Simulation summary

Formula  Symmetry  Case  Theory  Lattice strain Δd/d0 of the (001) planes [%]
Mn3Co6Ga2Si  I4/mmm  (001) in-plane biaxial strain of +1%  PBEsol  -1.239
InHF2  P4/mmm  +1.5% biaxial strain in the (001) plane  PBE  -0.305
TiNbO4  I-4m2  (001) in-plane biaxial strain of +2.4%  PBEsol  -4.011
Fe6PdNi  P4/mmm  -1.5% biaxial strain in the (001) plane  PBEsol  2.831
NiGa2Se4  I-42m  +1% biaxial strain in the (001) plane  PBE  -1.016
ordered Sn0.5Ge0.25Si0.25  P-4m2  (001) in-plane biaxial strain of +0.5%  PBEsol  -0.500
NaSmS2  P4/mmm  (001) in-plane biaxial strain of -2.4%  PBE  0.561
tetragonal Ruddlesden-Popper Sr3Hf2O7  -  (001) in-plane biaxial strain of -0.8%  r2SCAN  0.448